DFT results

O vacancy in amorphous Al2O3 stack with Ru(0001) electrodes, interface 2, a-Al2O3 side, 5.5 Å from the electrode's surface plane, site bonded to 3 Al, 10.5×10¹³ /cm²
functional: LAK
remark: one site in one model
number of Bader electrons that the electrode gains from the defect: 1.37

the reaction CH3C(CH2)CH3* → CH3C(CH2)CH2* + H* on Si-terminated tetragonal MoSi2(112)
functional: rev-vdW-DF2
C-H distance in the transition state (breaking bond): 1.39 Å
magnitude of the transition state's imaginary frequency (rigid slab): 898 cm-1
net Bader charge on the adsorbate in the transition state: -0.60 e
zero-point correction to the forward barrier: -0.17 eV

purple gold (AuAl2), monocrystalline, zero surface specularity, mean over crystallographic orientations
functional: PBEsol + a Boltzmann size-effect model
remark: not checked against measurements; its bulk resistivity comes from a calculation that missed its lab check
square-wire resistivity at 295 K (5 nm wide): 25.5 μΩ cm
square-wire resistivity at 295 K (10 nm wide): 15.6 μΩ cm
square-wire resistivity at 295 K (20 nm wide): 10.6 μΩ cm
square-wire resistivity at 295 K (50 nm wide): 7.56 μΩ cm

NH2/NH-terminated amorphous Si3N4 after structural rearrangement, one impact of a neutral 15 eV Ar atom, incident along the normal, on a line that passes 1.12 Å from N 4.2 Å below the top and 0.41 Å from Si 5.2 Å below the top, slab at 0 K
functional: r2SCAN molecular dynamics
remark: one trajectory, not a mean; a learned potential made the glass
greatest depth of the Ar (below the host's highest atom, negative above it): 3.81 Å
closest approach of the projectile to any H atom: 2.00 Å
closest approach of the projectile to any N atom: 1.99 Å
closest approach of the projectile to any Si atom: 2.04 Å

D022 Al3Nb(112) / 7 atomic planes of N-terminated rock-salt TiN(111) / D022 Al3Nb(112) junction, layers named in order from the bottom, domain matching 3:10:3 in surface cells, strain within 3.1%, close-packed rows offset in azimuth by 28° then 28° relative to the preceding layer, two leads crystallographically aligned
functional: LAK + Landauer transport
remark: the same calculation in r2SCAN missed its lab check on sharp joins of pure metals; an idealized interface; sensitive to the cell, as the crystal has few channels; a lower structure may exist
specific resistance: 21.8 fΩ m²
mean electron reflection probability: 67.8 %
Landauer conductance per area: 0.03101 ×10¹⁵ S/m²

(111) surface of iridium with 25% of its fcc hollows occupied by oxygen in a 2×2 superstructure, C atom (in C3H9Si; bonded to 3 H and Si; one of 3 alike) of reacted SiMe3Cl (split into C3H9Si (on O) and Cl (on Ir)), adsorbate coverage of 0.98 per nm²
functional: r2SCAN on r2SCAN+rVV10 geometries
remark: other products may be lower
Bader charge of C (ground state): -0.77 e
Bader charge of C (with the core hole, counting its charge): -1.42 e
adsorbate's gain of Bader electrons with the core hole (which overstates the charge transfer): 0.31
range of the initial-state C 1s shifts over the like atoms (highest less lowest): 0.06 eV

amorphous HfO2 with 6.7 OH per nm², reaction O-H* + MoO2Cl2 → O-MoO2Cl* + HCl at a full inhibitor layer of acetylacetone (enol) (bound by Hacac + OH* → C5H7O2* + H2O; 3.3 per nm²), less one molecule per cell,, 1.19 nm² cell
functional: r2SCAN+rVV10
remark: not checked against measurements; from a constrained structure, not a true saddle; one patch of a glass that a learned potential made; the products lie above the transition state
transition-state energy (relative to the separated reactants): -0.87 eV
shift of the transition-state energy by the inhibitor (inhibited less uninhibited surface, each at its best site): 0.24 eV

cubic In2O3, K_In center, at the 8a Wyckoff position with 6 O nearest neighbours, average distance 2.18 Å
functional: r2SCAN with HSE06 band edges + a polaron self-interaction correction
zero phonon line (electron capture at charge -1): 1.14 eV
relaxation energy (electron capture at charge -1): 0.87 eV
mean phonon energy (electron capture at charge -1): 47 meV
lower bound on the Huang Rhys factor (electron capture at charge -1): 18.4
classical barrier to nonradiative capture (electron capture at charge -1): 0.02 eV

amorphous indium-gallium oxide (1:5 In:Ga), 12 In atoms, defect-free, melt-quenched sample 1
functional: r2SCAN
remark: not checked against measurements; a learned potential made the glass
mean initial-state In 1s binding-energy shift (of the 6 bonded to 5 O, relative to the mean of all): 0.15 eV
mean initial-state In 1s binding-energy shift (of the 6 bonded to 6 O, relative to the mean of all): -0.15 eV

native oxide of tungsten, modeled as amorphous WO3 with 4.1 OH per nm², reaction O-[C5H13O2Si]* + Ru(EtCp)2 → O-Ru(EtCp)* + [C5H13O2Si]EtCp (Ru(EtCp)2 = bis(ethylcyclopentadienyl)ruthenium) at a full inhibitor layer of trimethoxy(propyl)silane (bound by Si(nPr)(OMe)3 + H* → SiC5H13O2* + CH4O; 2.0 per nm²), less one molecule per cell,, surface cell area 1.46 nm², p = 10 Pa
functional: transition-state theory on rev-vdW-DF2//r2SCAN+rVV10
remark: not checked against measurements; from a constrained structure, not a true saddle; one patch of a glass that a learned potential made; with estimated vibrations
log10 of the rate constant of the reaction from the adsorbed state in s⁻¹ (250 °C): -37.5

Al2O3 (amorphous), one H2 molecule, lowest-energy interstitial site of one cell, centre 2.46 Å from the nearest pristine host atom, shortest contact with the host H···O 2.15 Å
functional: r2SCAN+rVV10
remark: not checked against measurements; a learned potential made the glass
solution energy (from the free gas, negative if bound): -0.06 eV
zero-point correction to the solution energy: 0.13 eV

methylated amorphous SiO2 (a model of SiOCH), with 2.8 Si-CH3 and 1.4 OH per nm², carrying the product of O-H* + Ru(EtCp)(dmpd) → O-Ru(EtCp)* + Hdmpd, H2 adsorbed, surface cell area 1.45 nm², p = 10 Pa
functional: transition-state theory on optB88-vdW//r2SCAN+rVV10
remark: not checked against measurements; one patch of a glass that a learned potential made; the precursor's own reaction is doubtful; the slab may have a lower form
log10 of the equilibrium fractional coverage by the intact molecule, ignoring reactions (250 °C): -7.4